First-principles data

At the rev-vdW-DF2 level, the reaction MoCl5* + AlH3* → AlH3Cl* + MoCl4* on Mo(110) (remark: this method puts whole depositions too far uphill; a bond is so stretched that an adsorbate may be little more than its pieces) shows a reaction energy relative to isolated adsorbed species, without coadsorbate interactions of -0.85 eV.
According to rev-vdW-DF2, the reaction cyclo[C(C)CCHCHCH]* → CCHCHCHCC* on Ru(0001) (remark: not checked against measurements) has a reaction energy relative to isolated adsorbed species, without coadsorbate interactions of -0.43 eV.